Computed values

Crystal	Space group	Functional	Result
CaSiTeO6	P6322	DFT (r2SCAN)	K_0 130 GPa
In2S4Sc	Imma, #74	r2SCAN+rVV10	rigidity modulus 17 GPa; E 46 GPa